| Crystal | Symmetry | System | Functional | Remark | Overall reaction energy per atom removed [eV] |
|---|---|---|---|---|---|
| F-covered monoclinic HfO2(-111), 18.3 F atoms/nm² | - | reaction Hf* + 4 F* + Hacnac(g) → Hf vacancy + HfF3(acnac)(g) + HF(g) (acnac = 4-iminopent-2-en-2-olate) at a top Hf atom (originally bonded to already come out onto the surface, 6.3 Å from its site, and has 6 F), with surface reconstruction, 1.31 nm² surface cell | ωB97M-V//r²SCAN+rVV10 | r2SCAN+rVV10 missed its lab check on which materials etch; the surface has many rebuilt forms, and lower ones may exist; the surface is metastable, as it has a lower form | 2.64 |
| HfF4 (bulk) | C2/c | etch reaction HfF4(s) + H2(g) → HfHF3(g) + HF(g) | r²SCAN+rVV10 | - | 4.88 |
| fluorine-passivated α-Al2O3(0001) with 15.3 fluorine atoms per nm² | - | reaction Al* + 3 F* + PEt3(g) → Al vacancy + AlF3(PEt3)(g) at a top Al atom (originally bonded to 3 O and 3 F), cell area 1.37 nm² | r²SCAN+rVV10 | not checked against measurements | 3.06 |
| AgCl surface with (100) orientation | - | reaction Ag* + Cl* + 2 PMe3(g) → Ag vacancy + AgCl(PMe3)2(g) at a top Ag atom (originally bonded to 4 Cl), cell area 1.81 nm² | RPBE//r²SCAN+rVV10 | not checked against measurements; the whole slab distorted, so it may not be the real surface | -0.86 |
| ZrF4 (bulk) | C2/c | etch reaction ZrF4(s) + 3 NH3(g) → ZrF(NH2)3(g) + 3 HF(g) | RPBE//r²SCAN+rVV10 | only r2SCAN+rVV10 has a lab check's verdict | 4.24 |
| bulk In2O3 | Ia-3 | etch reaction 1/2 In2O3(s) + 3 CH3COOH(g) → In(CH3COO)3(g) + 1.5 H2O(g) | RPBE//r²SCAN+rVV10 | only r2SCAN+rVV10 has a lab check's verdict | -0.43 |
| amorphous-state AlOF | - | reaction Al* + 3 F* + TMEDA(g) → Al vacancy + AlF3(TMEDA)(g) (TMEDA = tetramethylethylenediamine) at a top Al atom (originally bonded to 4 F and 2 O), with surface reconstruction, 1.39 nm² surface cell | ωB97M-V//r²SCAN+rVV10 | not checked against measurements; one site of one small amorphous model | 3.16 |
| adatom-bearing Cu(111) | - | reaction Cu* + H(Me2amd)(g) → Cu(Me2amd)(g) + 0.5 H2(g) (Me2amd = N,N'-dimethylacetamidinate) at the added Cu atom (originally bonded to 3 Cu), cell area 1.37 nm² | rev-vdW-DF2//r²SCAN+rVV10 | not checked against measurements | 2.13 |
| NiCl2 surface with (10-14) orientation | - | reaction Ni* + 2 Cl* + pyridine(g) → Ni vacancy + NiCl2(py)(g) (py = pyridine) at a top Ni atom (originally bonded to 5 Cl), cell area 1.44 nm² | HSE06-D3(BJ)//r²SCAN+rVV10 | not checked against measurements | 1.86 |
| CuCl2 surface with (001) orientation | - | reaction Cu* + 2 Cl* + N2H4(g) → Cu vacancy + CuCl2(N2H4)(g) at a top Cu atom (originally bonded to 4 Cl), cell area 1.67 nm² | rev-vdW-DF2//r²SCAN+rVV10 | not checked against measurements; a lower magnetic state may exist; its electronic state is in doubt | 1.52 |
| β-ZrF4 (100) surface | - | reaction Zr* + 4 F* + 4 H2(g) → Zr vacancy + ZrH4(g) + 4 HF(g) at a top Zr atom (originally bonded to 6 F), cell area 1.54 nm² | rev-vdW-DF2//r²SCAN+rVV10 | r2SCAN+rVV10 missed its lab check on which materials etch | 12.12 |
| ScF3(100) at its fivefold site | - | reaction Sc* + 3 F* + pyridine(g) → Sc vacancy + ScF3(py)(g) (py = pyridine) at a top Sc atom (originally bonded to 5 F), 1.62 nm² cell | RPBE//r²SCAN+rVV10 | not checked against measurements; the vacancy's form may be peculiar to r2SCAN+rVV10 | 3.39 |
| SnF4 surface with (001) orientation | - | reaction Sn* + 4 F* + HI(g) → Sn vacancy + SnF3I(g) + HF(g) at a top Sn atom (originally bonded to 6 F), cell area 1.65 nm² | ωB97M-V//r²SCAN+rVV10 | r2SCAN+rVV10 missed its lab check on which materials etch | 3.54 |
| ZnO (bulk) | P63mc | etch reaction ZnO(s) + 2 HCl(g) + NH3(g) → ZnCl2(NH3)(g) + H2O(g) | rev-vdW-DF2//r²SCAN+rVV10 | only r2SCAN+rVV10 has a lab check's verdict | -0.96 |
| fluorinated β-Ga2O3(010), with 11.6 F per nm² | - | reaction Ga* + 3 F* + 3 HI(g) → Ga vacancy + GaI3(g) + 3 HF(g) at a top Ga atom (originally bonded to 3 F and 2 O), 1.37 nm² cell | r²SCAN+rVV10 | this method missed its lab check on which materials etch; the surface is metastable, as it has a lower form | 3.25 |
| MnCl2 surface with (10-14) orientation | - | reaction Mn* + 2 Cl* + 2 CH4(g) → Mn vacancy + Mn(CH3)2(g) + 2 HCl(g) at a top Mn atom (originally bonded to 5 Cl), cell area 1.58 nm² | HSE06-D3(BJ)//r²SCAN+rVV10 | r2SCAN+rVV10 missed its lab check on which materials etch | 7.33 |
| α-AlF3(01-12) with a single AlF3 ad-unit | - | reaction Al* + 3 F* + H(Me2amd)(g) → AlF2(Me2amd)(g) + HF(g) (Me2amd = N,N'-dimethylacetamidinate) at the added Al atom (originally bonded to 5 F), cell area 1.92 nm² | RPBE//r²SCAN+rVV10 | r2SCAN+rVV10 missed its lab check on which materials etch | 1.56 |
| GaF3 (01-12) with one GaF3 unit added | - | reaction Ga* + 3 F* + 3 Al(CH3)3(g) → Ga(CH3)3(g) + 3 AlF(CH3)2(g) at the added Ga atom (originally bonded to 6 F), cell area 2.01 nm² | r²SCAN+rVV10 | this method missed its lab check on which materials etch | -0.48 |
| adatom-bearing Co(0001) | - | reaction Co* + 2 HCl(g) + TMEDA(g) → CoCl2(TMEDA)(g) + H2(g) (TMEDA = tetramethylethylenediamine) at the added Co atom (originally bonded to 3 Co), cell area 1.31 nm² | r²SCAN+rVV10 | not checked against measurements | -2.32 |
| ZnCl2 (bulk) | Pna21 | etch reaction ZnCl2(s) + Hacac(g) → ZnCl(acac)(g) + HCl(g) | rev-vdW-DF2//r²SCAN+rVV10 | only r2SCAN+rVV10 has a lab check's verdict | 1.49 |
| CoCl2 (bulk) | R-3m | etch reaction CoCl2(s) + H(Me2amd)(g) → CoCl(Me2amd)(g) + HCl(g) (Me2amd = N,N'-dimethylacetamidinate) | ωB97M-V//r²SCAN+rVV10 | only r2SCAN+rVV10 has a lab check's verdict | 2.50 |
| surface-fluorinated rutile-type SnO2(110) with an areal F density of 9.3 nm⁻² | - | reaction Sn* + 4 F* + 4 Hacac(g) → Sn vacancy + Sn(acac)4(g) + 4 HF(g) at a top Sn atom (originally bonded to 5 O and 1 F), cell area 1.29 nm² | r²SCAN+rVV10 | this method missed its lab check on which materials etch; sensitive to the slab's thickness | 6.19 |
| clean Y2O3(111) surface of the bixbyite phase | - | reaction Y* + 3 Hhfac(g) → Y vacancy holding 3 H + Y(hfac)3(g) at a top Y atom (originally bonded to 5 O), cell area 1.94 nm² | RPBE//r²SCAN+rVV10 | r2SCAN+rVV10 missed its lab check on which materials etch | -1.95 |
| F-covered monoclinic ZrO2(-111), 18.0 F atoms/nm² | - | reaction Zr* + 4 F* + Sn(acac)2(g) → Zr vacancy + ZrF3(acac)(g) + SnF(acac)(g) at a top Zr atom (originally bonded to already come out onto the surface, 6.4 Å from its site, and has 6 F), with surface reconstruction, 1.33 nm² surface cell | ωB97M-V//r²SCAN+rVV10 | r2SCAN+rVV10 missed its lab check on which materials etch; the surface has many rebuilt forms, and lower ones may exist; the surface is metastable, as it has a lower form | 2.09 |
| ZnF2 (bulk) | P42/mnm | etch reaction ZnF2(s) + HCOOH(g) → ZnF(HCOO)(g) + HF(g) | r²SCAN+rVV10 | - | 2.68 |
| BaF2 (bulk) | Fm-3m | etch reaction BaF2(s) + HI(g) → BaFI(g) + HF(g) | rev-vdW-DF2//r²SCAN+rVV10 | only r2SCAN+rVV10 has a lab check's verdict | 3.39 |
| InF3(01-12) | - | reaction In* + 3 F* + 2 SiI4(g) → In vacancy + InFI2(g) + 2 SiFI3(g) at a top In atom (originally bonded to 6 F), 1.17 nm² cell | r²SCAN+rVV10 | this method missed its lab check on which materials etch | 1.93 |
| LaF3 surface with (0001) orientation | - | reaction La* + 3 F* + THF(g) → La vacancy + LaF3(THF)(g) at a top La atom (originally bonded to 9 F), cell area 1.33 nm² | r²SCAN+rVV10 | not checked against measurements | 5.28 |
| CuCl (bulk) | F-43m | etch reaction CuCl(s) + NH3(g) → Cu(NH2)(g) + HCl(g) | rev-vdW-DF2//r²SCAN+rVV10 | only r2SCAN+rVV10 has a lab check's verdict | 3.42 |
| MgF2 (bulk) | P42/mnm | etch reaction MgF2(s) + 2 PMe3(g) → MgF2(PMe3)2(g) | RPBE//r²SCAN+rVV10 | only r2SCAN+rVV10 has a lab check's verdict | 1.70 |
| fluorinated monoclinic ZrO2(-111), with 18.0 F per nm² | - | reaction Zr* + 4 F* + 2 CH3OH(g) → Zr vacancy + ZrF2(OCH3)2(g) + 2 HF(g) at a top Zr atom (originally bonded to already come out onto the surface, 6.4 Å from its site, and has 6 F), in a rebuilt form of the surface, 1.33 nm² cell | ωB97M-V//r²SCAN+rVV10 | r2SCAN+rVV10 missed its lab check on which materials etch; the surface has many rebuilt forms, and lower ones may exist; the surface is metastable, as it has a lower form | 3.32 |